Simulation summary

According to DFT (PBEsol), the lanthanum yttrium lithium sulfide La4YLiS8 [I-4] (remark: doubtful: the cell and its end members may not have kept one structure) has an energy of mixing from La5LiS8 and Y5LiS8 in the I-4 structure of 2.614 meV/atom.